DFT results

Calculations on Fe on Ga's site next to interstitial Be in wurtzite GaN (P63mc) (charge +2, spin 5/2, about Cs symmetry) with DD-PBE0 on HSE06 geometries yield a net spin on all the Be atoms of 0.02 electrons, a net spin on all the Fe atoms of 4.08 electrons, a net spin on all the Ga atoms of 0.11 electrons and a net spin on all the N atoms of 0.80 electrons.